Compound; Symmetry; Theory; Result
CsSiBS4; I-4; r²SCAN; "R(58.4 nm) from TDDFT 10.0 %; R(30.4 nm) from TDDFT 0.27 %; TD-DFT optical penetration depth δ_p at λ = 58.4 nm 14.5 nm; TD-DFT optical penetration depth δ_p at λ = 30.4 nm 185.3 nm; absorption length ratio L_abs(30.4 nm)/L_abs(58.4 nm) 12.8"
IrRe7; P-6m2; LDA; "R(58.4 nm) from TDDFT 46.3 %; R(30.4 nm) from TDDFT 0.23 %; TD-DFT optical penetration depth δ_p at λ = 58.4 nm 4.0 nm; TD-DFT optical penetration depth δ_p at λ = 30.4 nm 29.0 nm"
B18Li7Si2; Amm2; r²SCAN; "R(58.4 nm) from TDDFT 13.6 %; R(30.4 nm) from TDDFT 0.43 %; TD-DFT optical penetration depth δ_p at λ = 58.4 nm 15.1 nm; TD-DFT optical penetration depth δ_p at λ = 30.4 nm 85.8 nm"
IrRe2Ru; P-6m2; r²SCAN; "R(58.4 nm) from TDDFT 41.3 %; R(30.4 nm) from TDDFT 0.80 %; TD-DFT optical penetration depth δ_p at λ = 58.4 nm 3.7 nm; TD-DFT optical penetration depth δ_p at λ = 30.4 nm 22.2 nm"
BCRe8; P-6m2; r²SCAN; "R(58.4 nm) from TDDFT 47.8 %; R(30.4 nm) from TDDFT 0.39 %; TD-DFT optical penetration depth δ_p at λ = 58.4 nm 4.2 nm; TD-DFT optical penetration depth δ_p at λ = 30.4 nm 38.9 nm"
BeS3; I-43m; r²SCAN; "R(58.4 nm) from TDDFT 13.8 %; R(30.4 nm) from TDDFT 0.27 %; TD-DFT optical penetration depth δ_p at λ = 58.4 nm 15.9 nm; TD-DFT optical penetration depth δ_p at λ = 30.4 nm 311.8 nm; absorption length ratio L_abs(30.4 nm)/L_abs(58.4 nm) 19.7"
Tc2Ru2C; P63/mmc; r²SCAN; "R(58.4 nm) from TDDFT 33.1 %; R(30.4 nm) from TDDFT 0.61 %; TD-DFT optical penetration depth δ_p at λ = 58.4 nm 4.2 nm; TD-DFT optical penetration depth δ_p at λ = 30.4 nm 18.7 nm"
OsRe6Ru; P-6m2; r²SCAN; "R(58.4 nm) from TDDFT 48.2 %; R(30.4 nm) from TDDFT 0.44 %; TD-DFT optical penetration depth δ_p at λ = 58.4 nm 3.8 nm; TD-DFT optical penetration depth δ_p at λ = 30.4 nm 32.9 nm"
WOsB4; P-6m2; LDA; "R(58.4 nm) from TDDFT 42.5 %; R(30.4 nm) from TDDFT 0.90 %; TD-DFT optical penetration depth δ_p at λ = 58.4 nm 5.8 nm; TD-DFT optical penetration depth δ_p at λ = 30.4 nm 24.3 nm"
Re3RuW4; Im-3m; r²SCAN; "R(58.4 nm) from TDDFT 44.4 %; R(30.4 nm) from TDDFT 0.47 %; TD-DFT optical penetration depth δ_p at λ = 58.4 nm 4.4 nm; TD-DFT optical penetration depth δ_p at λ = 30.4 nm 17.6 nm"
Ir4Cu; R-3m; r²SCAN; "R(58.4 nm) from TDDFT 26.2 %; R(30.4 nm) from TDDFT 2.56 %; TD-DFT optical penetration depth δ_p at λ = 58.4 nm 4.0 nm; TD-DFT optical penetration depth δ_p at λ = 30.4 nm 13.0 nm"
chalcopyrite BeN2Si; -; r²SCAN; "R(58.4 nm) from TDDFT 44.3 %; R(30.4 nm) from TDDFT 1.2 %; TD-DFT optical penetration depth δ_p at λ = 58.4 nm 5.6 nm; TD-DFT optical penetration depth δ_p at λ = 30.4 nm 27.8 nm"
B6LiSi11; Cmce; r²SCAN; "R(58.4 nm) from TDDFT 7.1 %; R(30.4 nm) from TDDFT 0.25 %; TD-DFT optical penetration depth δ_p at λ = 58.4 nm 37.3 nm; TD-DFT optical penetration depth δ_p at λ = 30.4 nm 173.9 nm"
Li2LaAlS4; I-42m; LDA; "R(58.4 nm) from TDDFT 6.3 %; R(30.4 nm) from TDDFT 0.33 %; TD-DFT optical penetration depth δ_p at λ = 58.4 nm 15.5 nm; TD-DFT optical penetration depth δ_p at λ = 30.4 nm 117.4 nm"
S5V2; P1; r²SCAN; "R(58.4 nm) from TDDFT 18.4 %; R(30.4 nm) from TDDFT 0.12 %; TD-DFT optical penetration depth δ_p at λ = 58.4 nm 11.8 nm; TD-DFT optical penetration depth δ_p at λ = 30.4 nm 102.4 nm"
CaNd3Te4; I4/mmm; r²SCAN; "R(58.4 nm) from TDDFT 0.30 %; R(30.4 nm) from TDDFT 0.49 %; TD-DFT optical penetration depth δ_p at λ = 58.4 nm 47.7 nm; TD-DFT optical penetration depth δ_p at λ = 30.4 nm 33.8 nm"
CoSi3; P-3m1; r²SCAN; "R(58.4 nm) from TDDFT 15.6 %; R(30.4 nm) from TDDFT 0.36 %; TD-DFT optical penetration depth δ_p at λ = 58.4 nm 20.7 nm; TD-DFT optical penetration depth δ_p at λ = 30.4 nm 56.9 nm"
zinc-blende CoN; -; r²SCAN; "R(58.4 nm) from TDDFT 18.2 %; R(30.4 nm) from TDDFT 1.69 %; TD-DFT optical penetration depth δ_p at λ = 58.4 nm 5.9 nm; TD-DFT optical penetration depth δ_p at λ = 30.4 nm 16.3 nm"
B6Re2Ru; Cmcm; r²SCAN; "R(58.4 nm) from TDDFT 45.2 %; R(30.4 nm) from TDDFT 1.1 %; TD-DFT optical penetration depth δ_p at λ = 58.4 nm 5.4 nm; TD-DFT optical penetration depth δ_p at λ = 30.4 nm 34.0 nm"
MoRe3Si4; R3; r²SCAN; "R(58.4 nm) from TDDFT 45.5 %; R(30.4 nm) from TDDFT 0.35 %; TD-DFT optical penetration depth δ_p at λ = 58.4 nm 8.2 nm; TD-DFT optical penetration depth δ_p at λ = 30.4 nm 32.5 nm"
AlS; Pnma; r²SCAN; "R(58.4 nm) from TDDFT 5.8 %; R(30.4 nm) from TDDFT 0.18 %; TD-DFT optical penetration depth δ_p at λ = 58.4 nm 27.7 nm; TD-DFT optical penetration depth δ_p at λ = 30.4 nm 445.0 nm"
MoOs3Si4; R3; r²SCAN; "R(58.4 nm) from TDDFT 41.0 %; R(30.4 nm) from TDDFT 0.92 %; TD-DFT optical penetration depth δ_p at λ = 58.4 nm 7.4 nm; TD-DFT optical penetration depth δ_p at λ = 30.4 nm 19.7 nm"
Al3LiS8V2; Imm2; r²SCAN; "R(58.4 nm) from TDDFT 14.4 %; R(30.4 nm) from TDDFT 0.18 %; TD-DFT optical penetration depth δ_p at λ = 58.4 nm 15.5 nm; TD-DFT optical penetration depth δ_p at λ = 30.4 nm 118.3 nm"
B3IrW3; Cmcm; r²SCAN; "R(58.4 nm) from TDDFT 35.9 %; R(30.4 nm) from TDDFT 0.48 %; TD-DFT optical penetration depth δ_p at λ = 58.4 nm 5.1 nm; TD-DFT optical penetration depth δ_p at λ = 30.4 nm 18.4 nm"